DFT results

Q: What does DFT-PBEsol give for cubic NiTi2W (space group Fm-3m, cubic)?
A: The DOS near E_F (about ±0.2 eV) is 0.488 states/eV per atom, the ⟨v_F⟩ is 3.111 10⁵ m/s, the G_Hill is 83.91 GPa, the E_Hill is 219.5 GPa, the c11 is 303.8 GPa and the c12 is 133.5 GPa.

Q: What does DFT-PBEsol give for hexagonal ordered Mo2Sn0.5Ge0.5C (space group P-6m2, hexagonal) (at the lattice parameters of Mo4AlGeC2)?
A: The intrinsic resistivity at 300 K is 35.6 μΩ·cm.

Task: estimate the DFT-PBEsol result for Ba2Au4ZnGaIn2 (space group C222).
Answer: volume 23.9 Å^3/atom

Task: estimate the DFT-HSE06 result for tetragonal N2SiSr (space group I-42d, tetragonal) (at the lattice parameters of SrGeN2).
Answer: mean nearest-neighbour distance 2.027 Å and ⟨d⟩ from the Si site to its 4 NNs 1.791 Å

Q: What does DFT-r2SCAN give for tetragonal magnesium sulfide (MgS) (space group P4_2/mnm, tetragonal)?
A: The volumetric mass density is 1.979 g/cm3, the mean nearest-neighbour distance is 2.431 Å, the a-axis length is 6.821 Å, the lattice constant c is 4.066 Å and the ⟨d⟩ from the S site to its 4 NNs is 2.450 Å.
In the lab, MgS (cubic, Fm-3m) shows a density of 2.68 g/cm³ (theoretical density).

Task: estimate the DFT-PBEsol result for LaAgCuIn3 (space group P-6m2) (remark: without LO-TO splitting).
Answer: highest optical phonon frequency at Γ 214 1/cm

Task: estimate the DFT-PBEsol result for cubic ClSeY (space group F-43m, cubic).
Answer: calculated band gap 2.30 eV

Q: What does DFT-r2SCAN give for half-Heusler GePtTi ([110] axis strained uniaxially by +0.75%)?
A: The energy relative to the unstrained structure is 0.576 meV/atom and the uniaxial stress (tension positive) is 1.411 GPa.